formula	symmetry	system	theory	electronic DOS in a window of about ±0.2 eV centered on the Fermi energy [states/eV per atom]	energy difference ΔE with respect to the unstrained lattice [meV/atom]	applied uniaxial stress (σ > 0 for tension) [GPa]
Pt3PdGe2Si2	No. 6	+1.6% [100] uniaxial strain, lateral dimensions fixed	r2SCAN	0.241	2.833	3.706